Computed values

We ran r²SCAN on tetragonal Np(P2S6)2 (I4_1/a) and found that its Pugh's ratio B/G is 3.51, its longitudinal wave speed cL is 3.26 km/s, its transverse speed of sound is 1.48 km/s, its vm is 1.67 km/s, its θD is 170 K and its κph,min is 0.40 W/mK.
When hexagonal Sc6CoSe2 (P-62m) is calculated with r²SCAN (remark: metallic, and in good metals electrons carry most of the heat), the Pugh's ratio B/G is 1.74, the longitudinal wave speed cL is 5.50 km/s, the transverse speed of sound is 3.14 km/s, the vm is 3.48 km/s, the θD is 385 K and the κph,min is 0.90 W/mK.